First-principles data

Q: What does DFT-PBEsol give for Mn at the symmetric [1-100] tilt grain boundary with (11-24) boundary plane in hcp Ru (one solute atom per 0.65 nm²) (remark: the same calculation in r2SCAN missed its lab check)?
A: The impurity segregation energy from substitutional solution in bulk ruthenium, energetically most favourable site (negative if bound) is 0.01 eV.

Q: What does DFT (r2SCAN) give for Zr at the Ru/TiN coincidence phase boundary, (0001) plane of Ru against the Ti-terminated (111) plane of TiN (one solute atom per 1.01 nm², matched at 16:13 surface cells, rotated by 13.9°, TiN strained by 0.3% and 0.3%) (remark: not checked against measurements; an idealized interface, with no sites tried inside the TiN)?
A: The impurity segregation energy from substitutional solution in bulk ruthenium, energetically most favourable site (negative if bound) is -0.33 eV.

Q: What does DFT (r2SCAN) give for palladium segregated at the Ru(0001)∥O-terminated α-quartz SiO2(0001) coincidence interface (substituting on the most open Ru site, one solute atom per 0.82 nm², matched at 13:4 surface cells, rotated by 13.9°, SiO2 strained by -0.9% and -0.9%) (remark: not checked against measurements; an idealized interface, with no sites tried inside the SiO2)?
A: The solute segregation energy, referenced to a substitutional site in bulk Ru (negative values favour segregation) is -0.82 eV.